Computed values

When defect chalcopyrite MnGa2Se4 (gap: HSE06, wavelength: 589, thickness: 500) is calculated with r²SCAN with independent particles and HSE06's gap, the absorption coefficient at 589 nm is 0.00 per μm, the limiting solar efficiency of a film 500 nm thick is 7.6 % and the electronic permittivity by independent particles is 6.31.

We ran r²SCAN+U with independent particles and HSE06's gap on Ba5Y8Mn4O21 in I4/m (gap: HSE06, wavelength: 589, thickness: 500) and found that its absorption coefficient at 589 nm is 0.00 per μm, its limiting solar efficiency of a film 500 nm thick is 0.4 %, its electronic permittivity by independent particles is 3.99 and its Abbe number is 34.2.